Calculated properties

CuAu-ordered Ga2PAs
functional: r²SCAN
shear modulus (Hill average): 52.58 GPa
Young's modulus (Hill average): 129.3 GPa
elastic constant C11: 159.0 GPa
elastic constant C12: 25.56 GPa
elastic constant C13: 54.94 GPa
elastic constant C33: 129.5 GPa

Zr2Hf3N5 (R-3m, No. 166)
functional: PET-OMat-S (machine-learned potential)
shear modulus (Hill average): 135.1 GPa
Young's modulus (Hill average): 341.9 GPa
elastic constant C11: 414.6 GPa
elastic constant C12: 146.7 GPa
elastic constant C13: 172.2 GPa
elastic constant C33: 376.7 GPa

BaAgCuO2 (C2/c)
functional: r²SCAN
shear modulus (Hill average): 21.57 GPa
Young's modulus (Hill average): 58.62 GPa
Poisson's ratio (Hill average): 0.359
longitudinal speed of sound in a polycrystal: 3.889 km/s
transverse speed of sound in a polycrystal: 1.825 km/s
elastic Debye temperature: 235.7 K

Al5GaAsP5 (Pmm2, No. 25)
functional: PET-OMAD-S (machine-learned potential)
shear modulus (Hill average): 41.43 GPa
Young's modulus (Hill average): 105.8 GPa
highest zone-centre vibration of the computed cell: 446.6 cm⁻¹
energy of mixing from GaAl5As6 and GaAl5P6 in the Pmm2 structure: 3.600 meV/atom